{"formula": "Ca8Cd2As2S7", "sg": "R-3m, no. 166", "xc": "DFT-HSE06", "calculated band gap Eg [eV]": 1.46}
{"formula": "Mo3S3I(10-11) surface", "sg": "R-3, no. 148", "xc": "DFT-r2SCAN", "remark": "on (10−11), nearest to Mo and S", "H2O dissociation barrier relative to the adsorbed molecule at the r2SCAN level [eV]": 1.11, "ΔE‡_diss from H2O(g) (r²SCAN) [eV]": 0.23, "E_ads(dissociated H2O, adjacent fragments, r2SCAN) [eV]": 0.14, "ETS for H2O dissociation in r2SCAN [eV]": 0.23}
{"formula": "NbO(AsO4)", "sg": "Pnma, no. 62", "xc": "DFT-r2SCAN", "shear modulus of elasticity [GPa]": 34, "tensile modulus [GPa]": 82}
{"formula": "Sc3Ni2Ga9", "sg": "Immm, no. 71", "xc": "DFT-r2SCAN", "E_form [eV per atom]": -0.54}